First-principles data

When FeW2O6 (iron tungsten oxide) (P-1, triclinic) is calculated with r2SCAN+U, the compression modulus is 193 GPa.